Stillinger-Weber (force field) gives a (110)-oriented surface of cadmium telluride in P4_2/mnm, no. 136 (8.4 Å film) a surface energy per unit area of 0.57 J/m^2.

HSE06 predicts that a (110)-oriented surface of Ir4Rh5Ni intermetallic in P4/mmm, no. 123 (7.6 Å film) (remark: doubtful: it includes the strain energy of another functional's geometry) has a surface energy per unit area of 2.78 J/m^2.

r2SCAN gives a (11-20)-oriented surface of yttrium bismuth telluride Y2BiTe in R-3m, no. 166 (4.4 Å film) a surface energy per unit area of 0.78 J/m^2.

PBEsol predicts that the (001) surface of LaCoO3 in Pnma (8.1 Å film) (remark: doubtful) has a surface energy per unit area of 1.21 J/m^2.

r²SCAN+rVV10 predicts that a (11-20)-oriented surface of potassium zinc phosphide KZn4P3 in R-3m, no. 166 (4.0 Å film) has a surface energy per unit area of 0.63 J/m^2.

r2SCAN gives a (110)-oriented surface of titanium iron nitride Ti3FeN in Cmcm, no. 63 (5.7 Å film) a surface energy per unit area of 2.37 J/m^2.

PBEsol gives a (100)-oriented surface of lithium thallium manganese bromide Li2TlMnBr6 in P-1, no. 2 (5.2 Å film) a surface energy per unit area of 0.15 J/m^2.

PBEsol predicts that a (10-10)-oriented surface of scandium zinc gallium germanide Sc3ZnGa3Ge2 in P-62m, no. 189 (5.9 Å film) has a surface energy per unit area of 1.16 J/m^2.

PBEsol predicts that the (001) surface of TaPt in Pmma (14.9 Å film) has a surface energy per unit area of 2.62 J/m^2.

PBEsol gives a (10-11)-oriented surface of IrCo intermetallic in P-3m1, no. 164 (6.6 Å film) a surface energy per unit area of 3.10 J/m^2.

PBEsol gives the (110) surface of Heusler TiPd2Sn in Fm-3m (9.0 Å film) a surface energy per unit area of 1.43 J/m^2.

PBEsol predicts that a (110)-oriented surface of MgLa2Zn intermetallic in P4/mmm, no. 123 (8.0 Å film) has a surface energy per unit area of 0.91 J/m^2.

LDA predicts that a (100)-oriented surface of lead cadmium telluride PbCd4Te5 in Imm2, no. 44 (4.6 Å film) (remark: doubtful: it includes the strain energy of another functional's geometry) has a surface energy per unit area of 0.28 J/m^2.

HISS predicts that a (110)-oriented surface of yttrium iron fluoride YFeF6 in Fm-3m, no. 225 (8.7 Å film) (remark: doubtful: it includes the strain energy of another functional's geometry) has a surface energy per unit area of 1.28 J/m^2.

MACE-MPA-0 (machine-learned potential) predicts that the (010) surface of LaBiO3 in P21/c (6.3 Å film) has a surface energy per unit area of 0.38 J/m^2.

SevenNet-0 (machine-learned potential) gives the (100) surface of CuGaAl in P4/nmm (10.2 Å film) a surface energy per unit area of 0.82 J/m^2.

r²SCAN+SOC gives the (110) surface of Heusler YCu2In in Fm-3m (6.9 Å film) (remark: doubtful: it includes the strain energy of another functional's geometry) a surface energy per unit area of 1.31 J/m^2.

PET-MAD-S 1.6 (machine-learned potential) gives a (11-20)-oriented surface of scandium tantalum nitride ScTaN2 in P6_3/mmc, no. 194 (6.1 Å film) a surface energy per unit area of 3.03 J/m^2.

PET-OMat-S (machine-learned potential) predicts that a (001)-oriented surface of α-cristobalite silica (5.3 Å film) has a surface energy per unit area of 1.91 J/m^2. In the lab, SiO2 (phase not stated) shows a mean surface energy of 0.287 J/m².

PET-OMat-S (machine-learned potential) predicts that a (010)-oriented surface of scandium rhodium selenide Sc7Rh2Se2 in Imm2, no. 44 (21.0 Å film) has a surface energy per unit area of 1.61 J/m^2.

HSE06 gives a (10-10)-oriented surface of Rh2NiZn3 intermetallic in P-3m1, no. 164 (7.2 Å film) (remark: doubtful: it includes the strain energy of another functional's geometry) a surface energy per unit area of 2.05 J/m^2.

PET-OMat-S (machine-learned potential) predicts that a (110)-oriented surface of LaNi2GeSb in P4/nmm, no. 129 (8.6 Å film) has a surface energy per unit area of 0.98 J/m^2.

r2SCAN gives a (010)-oriented surface of Pt3Cu7 intermetallic in C2/m, no. 12 (5.6 Å film) a surface energy per unit area of 1.92 J/m^2.

r²SCAN+D3(BJ)-ATM gives a (010)-oriented surface of cesium zinc indium phosphide CsZnInP2 in C2/m, no. 12 (8.3 Å film) a surface energy per unit area of 0.58 J/m^2.